Calculated properties

We ran transition-state theory on rev-vdW-DF2//r²SCAN+rVV10 (no better than guessing on published processes) on the initial uptake of tricarbonyl(trimethylenemethane)ruthenium after the inhibitor (dimethylamino)trimethylsilane (100 Pa; a full layer wherever it stays) on clean Ru(0001) surface versus an a-HfO$_{2}$ surface with 6.7 OH groups per nm² (precursor gas at 10 Pa) (remark: this method missed its lab check on sticking probabilities; first steps on ideal surfaces, not a film's selectivity; one patch of a glass that a learned potential made; the limits are for a further step that takes 1 s or no time; this approach missed its lab check on selectivity; uptake on HfO2 is rough; uptake on Ru(0001) is rough) and found that its lower limit of the common logarithm of the Ru(0001)-to-HfO$_{2}$ uptake-rate ratio at 150 °C is 8.3, its lower limit of the common logarithm of the Ru(0001)-to-HfO$_{2}$ uptake-rate ratio at 250 °C is 6.7, its upper bound of log_10(r_Ru(0001)/r_HfO$_{2}$), r = uptake rate, at 150 °C is 10.5 and its upper bound of log_10(r_Ru(0001)/r_HfO$_{2}$), r = uptake rate, at 250 °C is 10.9.